{"compound": "tetragonal intermetallic MgCo3In2", "space_group": "P4/mmm, No. 123", "method": "r2SCAN", "largest spin moment within a sphere [μB]": 1.54}
{"compound": "monoclinic intermetallic Mn2Pd8Al", "space_group": "C2/m, No. 12", "method": "r2SCAN", "largest spin moment within a sphere [μB]": 4.13}
{"compound": "orthorhombic intermetallic EuAu3In3", "space_group": "Pmmn, No. 59", "method": "r2SCAN", "largest spin moment within a sphere [μB]": 6.86}
{"compound": "AgMnS2", "space_group": "C2/m", "method": "r2SCAN", "largest spin moment within a sphere [μB]": 3.64}
{"compound": "orthorhombic RaGdAgTe3 (radium gadolinium silver telluride)", "space_group": "Cmcm, No. 63", "method": "r2SCAN+rVV10", "largest spin moment within a sphere [μB]": 7.02, "mean spin splitting in the top 1 eV of filled states [eV]": 0.010, "mean spin splitting in the bottom 1 eV of empty states [eV]": 0.003, "best other order less best altermagnet [meV per magnetic atom]": -0.1}
{"compound": "tetragonal Rb2MnSnS4 (rubidium manganese tin sulfide)", "space_group": "I-4, No. 82", "method": "r2SCAN+rVV10", "largest spin moment within a sphere [μB]": 4.16}
{"compound": "PuPb3", "space_group": "Pm-3m", "method": "r2SCAN", "largest spin moment within a sphere [μB]": 5.41}
{"compound": "hexagonal Mn2AlC (manganese aluminum carbide)", "space_group": "P6_3/mmc, No. 194", "method": "r2SCAN", "largest spin moment within a sphere [μB]": 2.34, "mean spin splitting in the top 1 eV of filled states [eV]": 0.033, "mean spin splitting in the bottom 1 eV of empty states [eV]": 0.016, "largest spin polarisation of a current [%]": 0.0, "best other order less best altermagnet [meV per magnetic atom]": 18}
{"compound": "Cs2TcI6", "space_group": "Fm-3m", "method": "r2SCAN+rVV10", "largest spin moment within a sphere [μB]": 2.37}
{"compound": "tetragonal intermetallic Zr2MnZn", "space_group": "P4/mmm, No. 123", "method": "r2SCAN", "largest spin moment within a sphere [μB]": 3.45}
{"compound": "Sr4TiMo3O12", "space_group": "P2/m", "method": "r2SCAN+U", "largest spin moment within a sphere [μB]": 1.04}
{"compound": "triclinic PbOsF6 (lead osmium fluoride)", "space_group": "P-1, No. 2", "method": "r2SCAN", "largest spin moment within a sphere [μB]": 1.00}